When AlAg in P-6m2 (1 + 1 superlattice) is calculated with DFT-PBEsol, the electronic density of states near the Fermi level (within about 0.4 eV) is 0.255 states/eV per atom, the modulus of rigidity (Hill average) is 36.42 GPa, the aggregate Young's modulus Y (VRH) is 98.08 GPa, the Poisson's ratio (Voigt–Reuss–Hill average) is 0.347, the aggregate compressional wave velocity V$_{P}$ is 4.738 km s⁻¹ and the transverse elastic wave velocity in the polycrystal is 2.296 km s⁻¹.
When orthorhombic V$_{5}$Cr in Cmmm, #65 is calculated with optPBE-vdW, the electronic density of states near the Fermi level (within about 0.4 eV) is 1.403 states/eV per atom.
When tetragonal AgAu in P4/nmm, #129 (superlattice with a 4 + 4 repeat) is calculated with WC, the electronic density of states near the Fermi level (within about 0.4 eV) is 0.280 states/eV per atom.
When Fe3CuSb4Te4 in Pm is calculated with AM05 (remark: not the ground state), the electronic density of states near the Fermi level (within about 0.4 eV) is 0.918 states/eV per atom, the spin polarization around the Fermi energy is -76.64 % and the maximum local spin moment is 2.755 Bohr magnetons.
When Cu2SnBi in P-6m2 is calculated with DFT-PBEsol, the electronic density of states near the Fermi level (within about 0.4 eV) is 0.378 states/eV per atom.
We ran optB88-vdW on tetragonal Ta$_{4}$VWMn$_{2}$ in P4/mmm, #123 (superlattice with a 1 + 1 repeat) and found that its electronic density of states near the Fermi level (within about 0.4 eV) is 0.728 states/eV per atom.
When TaFe2Ni2Zn in Imm2 (1 + 1 superlattice) is calculated with DFT (r2SCAN), the electronic density of states near the Fermi level (within about 0.4 eV) is 0.782 states/eV per atom, the spin polarization around the Fermi energy is -30.99 % and the maximum local spin moment is 2.582 Bohr magnetons.
When monoclinic TaMoRhCu$_{5}$ in Cm, #8 (superlattice with a 2 + 2 repeat) is calculated with HSE03, the electronic density of states near the Fermi level (within about 0.4 eV) is 0.590 states/eV per atom.